- ilmenite-type sodium manganese trichloride(10-11) surface, 5.4 Å thick layer: r²SCAN (remark: doubtful: the result may have an error that comes from the set-up or the analysis) largest spin moment on one atom 4.460 μB
- AsGa6P2Sb3 (space group #156), neutral gallium vacancy (next to 3 As and 1 Sb), 36 atoms/cell: r2SCAN50 largest spin moment on one atom 0.123 μB
- AlO3V (space group #11): r2SCAN+D3(BJ) (remark: not the ground state) largest spin moment on one atom 1.682 μB
- copper(II) tetracyanidoborate (CuB2C8N8) (space group #12): HSE06+D3 largest spin moment on one atom 0.790 μB
- Ge4MnSe5, film, in (100) orientation,, thickness ~9 Å, Pb replacing the outermost Ge atoms: HSE largest spin moment on one atom 4.470 μB
- IrLu4O12Sc2 (space group #1): HISS largest spin moment on one atom 1.563 μB, energy of mixing from Sc6IrO12 and Lu6IrO12 in the R-3 structure 6.060 meV/atom
- CrInO3(001) surface (space group #62), 7.7 Å thick layer: r²SCAN (remark: not the ground state) largest spin moment on one atom 2.534 μB
- Br6Fr2Pd (space group #225), neutral francium vacancy, 36 atoms/cell: LDA largest spin moment on one atom 0.036 μB
- potassium manganese trichloride (KMnCl3) (space group #127): HSE (remark: not the ground state) largest spin moment on one atom 4.503 μB [experiment: KMnCl3 (α, Pnma): ordered moment 4.6 μB (for Mn)]
- Sr2CoReO6 (space group P21/c), (010) surface, 8.3 Å film: r2SCAN+rVV10 (remark: not the ground state; doubtful) largest spin moment on one atom 2.538 μB
- F8Ni2Pt(110) surface (space group #12), 10.8 Å thick layer: r²SCAN (remark: not the ground state) largest spin moment on one atom 1.743 μB
- BiClMnS2 (space group #62): GGA-PBEsol (remark: not the ground state) largest spin moment on one atom 4.305 μB